At the HSE06 ΔSCF on r2SCAN+rVV10 geometries level, an O atom (bonded to Mo) of intact adsorbed MoO2Cl2 on hydroxylated m-HfO2(-111) termination (per nm²: 2.3 terminal OH, 2.3 μ-OH, 2.3 H2O) (coverage 0.76 per nm²) (remark: its lab check passed, but had no case like this; a bond of the surface opens) shows a core-level O 1s binding energy (from the vacuum level of the adsorbate-free surface, calibrated to one measured line) of 536.09 eV and a core-level O 1s binding-energy shift (relative to the substrate's own line) of 1.37 eV.

According to HSE06 ΔSCF on r2SCAN+rVV10 geometries, a surface O atom (bonded to Ti, and to Ti of the adsorbate; 0.4 Å below the adsorbate-free surface's top heavy atom) beside the adsorbed product of the step O-H* + TiI4 → O-TiI3* + HI on hydroxylated anatase TiO2(001), with 4.7 terminal OH per nm² (coverage 0.78 per nm²) (remark: its lab check passed, but had no case like this; the real surface's full reconstruction is left out; the product may have lower forms) has a core-level O 1s binding energy (from the vacuum level of the adsorbate-free surface, calibrated to one measured line) of 535.59 eV and a core-level O 1s binding-energy shift (relative to the substrate's own line) of -0.17 eV.

At the PBEsol ΔSCF on r2SCAN+rVV10 geometries level, an O atom (in CO; bonded to C; O-C 1.18 Å) of reacted Cr(CO)6 (split into C4CrO4 (on Rh) and 2 × CO (on Rh)) on bare Rh(111) slab (coverage 1.01 per nm²) (remark: its lab check passed, but had no case like this; other products may be lower) shows a core-level O 1s binding energy (from the Fermi level, calibrated to one measured line) of 530.46 eV.

According to PBEsol ΔSCF on r2SCAN geometries, an O atom (bonded to 3 Al at 1.81 to 1.84 Å; 4.4 Å into the amorphous Al2O3 from the electrode's outer plane) in a stack of Pt(111)/a-Al2O3/Pt(111) (remark: atoms' shifts narrowly missed their lab check; one small model of the interface; the oxide's binding energies are probably too high) has a core-level O 1s binding energy (from the Fermi level, calibrated to one measured line) of 531.06 eV.

At the PBEsol ΔSCF on r2SCAN+rVV10 geometries level, an O atom (in CH3O; bonded to C, and to Ti of the surface) of reacted SiMe3(OMe) (split into C3H9Si (on Si and Ti) and CH3O (on Ti)) on bare C54-phase TiSi2(001) (coverage 0.64 per nm²) (remark: its lab check passed, but had no case like this; the thin slab distorts; the surface is metastable, as it has a lower form; other products may be lower) shows a core-level O 1s binding energy (from the Fermi level, calibrated to one measured line) of 531.25 eV.

According to HSE06 ΔSCF on r2SCAN+rVV10 geometries, a surface O atom (bonded to H and 2 Zn; accepting an H bond from O; 0.2 Å above the adsorbate-free surface's top heavy atom) beside the adsorbed product of the step O-H* + InEt3 → O-InEt2* + C2H6 on hydroxyl-terminated wurtzite ZnO(0001) with bridging OH at a surface density of 5.6 nm⁻² (coverage 0.92 per nm²) (remark: its lab check passed, but had no case like this; the slab has an unscreened polarization field; the slab's own field lowers the top's lines by roughly 0.2 eV against the substrate's; the product may have lower forms) has a core-level O 1s binding energy (from the vacuum level of the adsorbate-free surface, calibrated to one measured line) of 534.40 eV and a core-level O 1s binding-energy shift (relative to the substrate's own line) of 1.28 eV.

According to PBEsol ΔSCF on r2SCAN+rVV10 geometries, an O atom (in OH; bonded to H, and to 3 Cu of the surface) of reacted HNO3 (split into NO2 (on Cu) and OH (on Cu)) on bare Cu(111) (coverage 1.14 per nm²) (remark: other products may be lower) has a core-level O 1s binding energy (from the Fermi level, calibrated to one measured line) of 531.16 eV.

According to PBEsol ΔSCF on r2SCAN+rVV10 geometries, an O atom (in a molecule with no bond to the surface; bonded to C and Si) of intact adsorbed SiMe3(OMe) on 0.25 ML O(hcp)/Ru(0001)-(2×2) (coverage 0.99 per nm²) (remark: its lab check passed, but had no case like this) has a core-level O 1s binding energy (from the Fermi level, calibrated to one measured line) of 531.98 eV.

At the LAK ΔSCF on r2SCAN geometries level, an O atom (bonded to 4 Hf at 2.09 to 2.48 Å; 2.5 Å from the defect's centre; 4.2 Å into the monoclinic HfO2(010) from the electrode's outer plane) at an O vacancy (4.4 Å into the monoclinic HfO2(010) from the electrode's outer plane) in a stack of TiN(001)/monoclinic HfO2(010)/TiN(001) capacitor (remark: atoms' shifts narrowly missed their lab check; one small model of the interface; the stack has a lower, rebuilt form; the oxide's binding energies are probably too high) shows a core-level O 1s binding energy (from the Fermi level, calibrated to one measured line) of 531.64 eV.

At the PBEsol ΔSCF on r2SCAN+rVV10 geometries level, a surface O atom (bonded to H and Si, and to Ga of the adsorbate; donating an H bond to O; 0.3 Å below the adsorbate-free surface's top heavy atom) beside intact adsorbed GaMe2Cl on α-cristobalite SiO2(101) with 4.9 single silanols per nm² (coverage 0.61 per nm²) (remark: its lab check passed, but had no case like this) shows a core-level O 1s binding energy (from the vacuum level of the adsorbate-free surface, calibrated to one measured line) of 539.03 eV and a core-level O 1s binding-energy shift (relative to the substrate's own line) of 1.09 eV.

According to PBEsol ΔSCF on r2SCAN+rVV10 geometries, a surface O atom (bonded to Zr, and to Zr of the adsorbate; 0.6 Å above the adsorbate-free surface's top heavy atom) beside the adsorbed product of the step O-H* + O-Zr(NMe2)3* → (O)2Zr(NMe2)2* + HNMe2 (earlier: Zr(NMe2)4 binds at O-H and loses NMe2 as HNMe2) on OH-terminated m-ZrO2(-111) (4.5 bridging OH nm⁻²) (coverage 0.75 per nm²) (remark: its lab check passed, but had no case like this; the product may have lower forms) has a core-level O 1s binding energy (from the vacuum level of the adsorbate-free surface, calibrated to one measured line) of 533.81 eV and a core-level O 1s binding-energy shift (relative to the substrate's own line) of -1.02 eV.

According to PBEsol ΔSCF on r2SCAN+rVV10 geometries, an O atom (in C4H13N2OSn; bonded to H and Sn) of the adsorbed product of the step O-Sn(NMe2)3* + H2O → O-Sn(NMe2)2(OH)* + HNMe2 (earlier: Sn(NMe2)4 binds at O-H and loses NMe2 as HNMe2) on hydroxylated bixbyite In2O3(111), with 3.4 bridging OH per nm² (coverage 0.56 per nm²) (remark: its lab check passed, but had no case like this; the product may have lower forms) has a core-level O 1s binding energy (from the vacuum level of the adsorbate-free surface, calibrated to one measured line) of 535.20 eV and a core-level O 1s binding-energy shift (relative to the substrate's own line) of 1.15 eV.